First-principles data

| Crystal | System | Theory | Remark | Result |
|---|---|---|---|---|
| Bi-doped Ge (Fd-3m, 2.0×10²⁰ cm⁻³, 0.463 at.% substitutional Bi) | neutral dopants in a periodic supercell, undoped r2SCAN lattice parameters, without SOC, CBM taken at L | TASK on r²SCAN geometries | not checked against measurements | Fermi level above the conduction band edge (undoped host with as many electrons in rigid bands) 0.199 eV; density of states at the Fermi level (undoped host with as many electrons in rigid bands) 1.6e+21 per eV per cm³ |
| bare Ru(0001) slab | tricarbonyl(2,3-dimethylbutadiene)ruthenium adsorbed on a full inhibitor layer of ethanol (bound by EtOH → C2H5O* + ½ H2; 5.7 per nm²), less one molecule per cell,, in-plane cell area 1.57 nm² | optB88-vdW//r²SCAN+rVV10 | not checked against measurements; it binds more strongly between the inhibitors | molecular adsorption energy (negative if bound) -0.54 eV |
| rhombohedral (R3m) InGaZnO4 in which 6.25% of the Zn is replaced by Si ([Si] = 7.7×10²⁰ cm⁻³) | crystalline, Ga and Zn in distinct layers, ordered neutral dopants, lattice constants fixed at pristine r2SCAN values, dopant site symmetry m, SOC neglected | TASK on r²SCAN geometries | not checked against measurements | shift of the valence band edge on doping (aligned at the host's cores) -0.056 eV; spectral weight kept by the valence band edge 78 %; share of the valence band edge on Si 0.0 %; shift of the conduction band edge on doping (aligned at the host's cores) -0.114 eV; spectral weight kept by the conduction band edge 98 %; share of the conduction band edge on Si 0.4 % |
| 4H-SiC | C_i–P_Si, 4H polytype, charge +1, spin 1, on the hexagonal site of Si, about Cs symmetry, nucleus: Si with 4 C at 1.79 to 1.88 Å, 1.79 Å from the atom with the most spin, mean of 2 alike | PBEsol on HSE06 geometries | - | net spin on the atom (in its Voronoi cell) 0.053 electrons |